Computed values

| compound | case | functional | remark | result |
|---|---|---|---|---|
| otherwise hydrogen-covered silicon (110) surface | reaction SiH2I2(g) → SiH2I* + I* (dissociative adsorption) at two bonded surface atoms (bare Si and bare Si), 1.25 nm² cell | HSE06-D3(BJ)//r2SCAN+rVV10 | not checked against measurements | adsorption energy before reaction (negative if bound) -0.93 eV; reaction energy ΔE, separated reactants → product -3.02 eV |
| clean Si0.75Ge0.25(001)-2×1 | band of the antisymmetric deformation of SiH3 bonded to Si (2 modes per cell) at the reacting site after the step SiH4(g) → SiH3* + H* (at the two atoms of one dimer (bare Si and bare Si)), 2.4 nm² cell | rev-vdW-DF2 | the product may have lower forms | intensity-weighted band centre (harmonic) 902 cm-1 |
| the reaction Ta(CH3)* → Ta* + CH3* on Al-terminated Al3Ta(110) | - | optB88-vdW//rev-vdW-DF2 | this method puts whole depositions too far uphill | ΔE_rxn (species adsorbed separately) 0.43 eV |
| 4H-CSi | defect pair of an interstitial O atom and a Si-on-C antisite defect, 4H polytype, charge 0, C1 symmetry, local vibrational mode: the 2nd highest of 3 found about its light atoms, an asymmetric Si-Si-Si stretch, in a phonon gap | r²SCAN | the structure changed as it relaxed | proportion of the vibrational mode's kinetic energy localised on the silicon of the defect 0.45; fraction of the mode's kinetic energy on one Si atom 2.13 Å from the defect Si atom 0.25; fraction of the mode's kinetic energy on one Si atom 2.14 Å from the defect Si atom 0.12; polar angle θ of the displacement relative to c (defect Si) 79 deg |
| Si–O bond scission in aqueous Si(OSiH3)(OH)2-OSiH3, a molecular model of SiO2, by H2O with the aid of HF | 3 further explicit waters, etchant at 1 mol/L, associative path | r2SCAN-D4/SMD//B3LYP-D4 | this method missed its lab check | G(reactant complex) − G(separated reactants) at 25 °C 13.1 kJ/mol; first transition-state free energy referenced to the reactants at infinite separation (silicon–oxygen bond formation, 25 °C) 63.1 kJ/mol; relative free energy ΔG of the adduct IM1 at 25 °C (separated reactants taken as zero) 58.0 kJ/mol; Gibbs free energy change from the isolated reactants to the second transition state (involving 3 H transfers) at 25 °C 77.0 kJ/mol; Gibbs free energy of the second intermediate (adduct) relative to the separated reactants at 25 °C 82.7 kJ/mol; Gibbs energy ΔG at 25 °C of the third intermediate (an adduct) referenced to infinitely separated reactants 83.3 kJ/mol |
| a free-standing (010) film of 8 cation layers cut from polar orthorhombic (Pca21) HfO2 | polar axis c, bare | r2SCAN+rVV10 | the same calculation in HSE06 missed its lab check; the k-mesh can miss a band edge | ionization energy from the bulk VBM averaged over both surfaces 7.82 eV |
| PCl3 on the bare (001) surface of TiSi2 in the C54 structure | coverage 0.64 per nm², reacted: split into P (on Si and Ti) and 3 × Cl (on Ti), 3 P-Cl bonds opened | r2SCAN+rVV10 | not checked against measurements; the thin slab distorts; the surface is metastable, as it has a lower form; other products may be lower | E_ads for reactive adsorption from the gas phase (negative if exothermic) -7.56 eV |
| wurtzite GaN with 33.3% In on the cation sublattice | (0001) film at -2% biaxial strain, one quasi-random Ga32In16N48 cell, single domain | LDA | not checked against measurements | piezoelectric tensor element e33 0.74 C/m²; piezoelectric tensor element e31 -0.72 C/m²; piezoelectric tensor element e15 -0.48 C/m²; e31,f -0.93 C/m² |
| the Σ33 (225)[1-10] symmetric tilt grain boundary in fcc Rh | - | r2SCAN + Landauer transport | this method missed its lab check; a lower structure may exist | areal resistance 0.390 fΩ m²; electron reflection coefficient R (mean) 47.8 %; Landauer conductance per unit area 1.225 ×10¹⁵ S/m² |
| OZn | defect pair of an interstitial H atom and O-site S, charge +1, Cs symmetry, local vibrational mode: the 2nd highest of 4 found about its light atoms, a bend or wag of H across its bond to O | r²SCAN | further local modes may be missing | vibrational frequency in the harmonic approximation 865 cm-1; harmonic vibrational frequency of the deuterated defect (H → D) 629 cm-1; harmonic vibrational frequency with ¹⁸O substituted for ¹⁶O at an O site 0.98 Å from the defect H atom 864 cm-1 |
| [Ga(H2O)6]³⁺(aq) + C2H4NO2⁻(aq) ⇌ [Ga(C2H4NO2)(H2O)4]²⁺(aq) + 2 H2O | ligand, in any protonation state: acetohydroxamate | r2SCAN-D4/SMD//B3LYP-D4 with no outer waters | the same calculation in ωB97M-V/SMD missed its lab check; the method's mean absolute error on like measurements is 8.8 log units | log K for binding at 25 °C 26.6 |
| gaseous SiMe2Et | name: ethyldimethylsilicon | r2SCAN-D4//ωB97X-D3(BJ) | not checked against measurements | first vertical ionization energy 7.26 eV; adiabatic ionisation energy 6.22 eV; vertical first electron affinity 0.18 eV; vertical detachment energy (VDE) of the anion 1.26 eV |
| Pb atom inserted into amorphous Pd78Cu6Si16 | relaxed from the largest voids, mean over sites | r²SCAN | this method missed its lab check; a learned potential made the glass; single hops understate the barrier to diffusion | lowest single-hop migration barrier 1.20 eV |
| the reaction PtF6(g) + 5/6 Si3H8(g) → PtSi(s) + 3/2 SiF4(g) + 10/3 H2(g) | - | rev-vdW-DF2 | this method missed its lab check, putting depositions too far uphill | ΔE_rxn (electronic) -17.94 eV; Gibbs reaction energy at 200 °C, all gases at 1 bar each -19.38 eV; Gibbs reaction energy at 300 °C, all gases at 1 bar each -19.65 eV; Gibbs reaction energy at 400 °C, all gases at 1 bar each -19.93 eV |
| a 4-atom W cluster on bare GaN(10-10) | unreacted with the surface | r2SCAN+rVV10 | this method missed its lab check; rests on an intact structure that is metastable against reacting with the surface; the flat form isn't level | energy of the heaped or upright form less the flat-lying form 0.95 eV |
| isolated Li⁰–Sr⁰ atom pair | lowest electronic state found, relative to the separate atoms | scalar-relativistic Hartree-Fock | not checked against measurements | energy relative to the separated atoms at R = 0.35 Å 738.4 eV; energy relative to the separated atoms at R = 0.4 Å 541.9 eV; energy relative to the separated atoms at R = 0.45 Å 401.4 eV; energy relative to the separated atoms at R = 0.5 Å 301.5 eV; energy relative to the separated atoms at R = 0.6 Å 179.5 eV; energy relative to the separated atoms at R = 0.7 Å 114.9 eV |
| OH⁻ + Hf(OH)2 fragmentation channel in DEA to gaseous Hf(OH)3 | - | CCSD(T)//ωB97X-D3(BJ) | not checked against measurements | Eth (thermochemical, 0 K) 3.56 eV |
| loss of one O atom from adsorbed OSiO to the surface, forming SiO* and O*, on Al-terminated RuAl(100) | - | rev-vdW-DF2 | not checked against measurements | ΔE_rxn (species adsorbed separately) 0.91 eV |
| 2H-WSe2 (P63/mmc) with Ta on 12.5% of the W sites (2.0×10²¹ cm⁻³) | bulk layered crystal, periodic array of neutral dopants, at the undoped r2SCAN+rVV10 lattice, no spin-orbit coupling | r2SCAN on r2SCAN+rVV10 geometries | not checked against measurements | scattering potential of the dopant for valence band holes (product of cell volume and r.m.s. matrix element, wave vector change 1.10 Å⁻¹, 0.59 eV from the band edge) 36 eV Å³ |
| clean (111) surface of iridium | Cl atom (in Cl3Si; bonded to Si, and to Ir of the surface) of reacted Si2Cl6 (split into Cl2Si (on Ir), Cl3Si (on Ir) and Cl (on Ir)), coverage 0.98 per nm² | r2SCAN+rVV10 | other products may be lower | d_Cl-Si 2.17 angstrom; r(Cl_ads–Ir_surf) 2.55 angstrom; perpendicular height above the outermost heavy atom of the adsorbate-free substrate 2.6 angstrom |
| monolayer of SnTe isostructural with SnS | relaxed from a polar start | r²SCAN | not checked against measurements | lattice parameter (armchair) 4.689 angstrom; zigzag lattice constant 4.505 angstrom; distance between the top and bottom atomic planes 3.00 angstrom; polar metal displacement (armchair direction) 0.289 angstrom; in-plane component of the 2D polarization 269 pC/m; mean effective charge of a metal cation over its polar off-centre shift 6.1 e |
| amorphous Si2N2O with 1.7 NH2, 3.4 OH and 3.4 NH per nm² | reaction O-H* + Hf(NEtMe)4 → O-Hf(NEtMe)3* + HNEtMe (Hf(NEtMe)4 = tetrakis(ethylmethylamido)hafnium), 1.18 nm² cell, gas at 10 Pa | transition-state theory on optB88-vdW//r2SCAN+rVV10 | r2SCAN+rVV10 missed its lab check on sticking probabilities; an upper limit; crowded by its periodic images; its edge-sharing tetrahedra may be unusually reactive; no saddle was found; one patch of a glass that a learned potential made; the slab has a lower form | log10 of the net turnover frequency in s⁻¹ at 150 °C, neglecting competing reactions 4.1; log10 of the net turnover frequency in s⁻¹ at 250 °C, neglecting competing reactions 4.1; log10 of the net turnover frequency in s⁻¹ at 350 °C, neglecting competing reactions 4.0; log10 of the net turnover frequency in s⁻¹ at 450 °C, neglecting competing reactions 4.0 |
| isolated V⁰–Sr⁰ atom pair | lowest electronic state found, head-on collision, by centre-of-mass energy | scalar-relativistic MP2 | not checked against measurements | minimum internuclear distance at a collision energy of 100 eV 1.046 angstrom; minimum internuclear distance at a collision energy of 300 eV 0.809 angstrom; minimum internuclear distance at a collision energy of 1000 eV 0.570 angstrom; minimum internuclear distance at a collision energy of 3000 eV 0.3924 angstrom |
| an isolated pair of neutral He and As atoms | lowest electronic state found, relative to the separate atoms | scalar-relativistic ωB97M-V | not checked against measurements | energy relative to the separated atoms at R = 0.07 Å 8024.4 eV; energy relative to the separated atoms at R = 0.1 Å 4704.7 eV; energy relative to the separated atoms at R = 0.125 Å 3282.9 eV; energy relative to the separated atoms at R = 0.15 Å 2391.4 eV; energy relative to the separated atoms at R = 0.2 Å 1368.7 eV; energy relative to the separated atoms at R = 0.25 Å 843.4 eV |
| a-InGaZnO4 (cooling rate 3 K/ps) | O atom (bonded to 1 In, 1 Ga and 2 Zn; 3.16 Å from the defect) at an O vacancy (charge 0; the missing O was bonded to 2 In, 1 Ga and 1 Zn; nearest metals Ga at 1.5 Å, Zn at 1.8 Å, In at 2.0 Å, In at 2.5 Å and Zn at 3.3 Å) | r²SCAN | such values missed their lab check; a learned potential made the glass | ¹⁷O quadrupolar coupling constant C_Q 2.88 MHz; EFG asymmetry parameter η 0.22 |
| isolated Si⁰–La⁰ atom pair | lowest electronic state found, head-on collision, by centre-of-mass energy | scalar-relativistic ωB97M-V | not checked against measurements | minimum internuclear distance at a collision energy of 1 eV 1.885 angstrom; minimum internuclear distance at a collision energy of 3 eV 1.801 angstrom; minimum internuclear distance at a collision energy of 10 eV 1.626 angstrom; minimum internuclear distance at a collision energy of 30 eV 1.402 angstrom; minimum internuclear distance at a collision energy of 100 eV 1.106 angstrom; minimum internuclear distance at a collision energy of 300 eV 0.810 angstrom |
| free-standing (001) slab of monoclinic (P21/c) Hf0.5Zr0.5O2 with 6 cation layers | Hf and Zr in alternate planes, with 1 × (3 O replaced by 2 N) on each face per 27 Å² cell | r2SCAN+rVV10 | the same calculation in HSE06 missed its lab check; the k-mesh can miss a band edge | E_vac − E_VBM(bulk) on the side with the higher vacuum level 8.03 eV; bulk-based ionization potential (IP) of the surface with lower E_vac 7.95 eV |
| intermediate in the gas-phase protonolysis reaction RhF6 + HI → RhF5I + HF | quartet, whose only reacting bonds are the old Rh-F and the new H-F | ωB97X-D3(BJ) | - | d(H–F) for the bond formed by the reaction 0.97 angstrom; H–F Mayer BO (bond made in the reaction) 0.83 |
| CH3CN_ads on cobalt (0001) | - | rev-vdW-DF2 | this method missed its lab check | adsorption energy ΔE_ads (exothermic negative) -1.78 eV; formation energy referenced to gas-phase CH4, NH3 and H2 1.62 eV |
| reaction Ru(chd)(CO)3* → Ru(chd)(CO)2* + CO* on Ru(0001) precovered with 5.0 O per nm² | 1.59 nm² cell, chd: 1,3-cyclohexadiene | harmonic transition-state theory on RPBE//rev-vdW-DF2 | may be too fast, as any rise to the separated fragments isn't counted | log₁₀ of the forward rate constant kf (s⁻¹) at 200 °C 12.6; log₁₀ of the forward rate constant kf (s⁻¹) at 300 °C 12.7; log₁₀ of the forward rate constant kf (s⁻¹) at 400 °C 12.8; log10 of the reactive uptake coefficient at 300 °C, excluding site blocking by the layer -6.3 |
| free-standing SnO2 in the rutile structure (P42/mnm, (100) slab, thickness = 6 cation layers) | 2×1 cell, with 2 × (O replaced by NH) on each face per 30 Å² cell | r2SCAN+rVV10 | not checked against measurements; sensitive to the arrangement of H; the k-mesh can miss a band edge | ionization energy of the surface with the higher vacuum level 6.84 eV; ionisation energy I measured to the lower of the slab's two vacuum levels 5.79 eV; electron affinity referenced to the higher of the slab's two vacuum levels 5.08 eV; EA (lower-vacuum-level face) 4.04 eV; calculated Eg (counting any surface states) 1.75 eV |
| the aqueous oxidation of the Si-Si bond of SiH(SiH3)2-SiH3 (a cluster model of silicon) by H2SO5 | 3 further explicit waters, etchant at 1 mol/L, its parts already together, one-step oxidation | LC-ωPBE-D3(BJ)/SMD//B3LYP-D4 | this method missed its lab check; the change with temperature is unreliable | log10 of the per-bond transition state theory rate in s⁻¹ at 80 °C with 1 M preformed etchant complex -11.6; log10 of the per-bond transition state theory rate in s⁻¹ at 130 °C with 1 M preformed etchant complex -9.6 |